Calculated properties

When Ta3SiBi2 (Cm) is calculated with r²SCAN, the density is 11.64 g/cm³, the energy above competing phases is 91 meV/atom, the cohesive energy is 5.75 eV/atom and the states at Fermi level is 0.47 per eV per atom.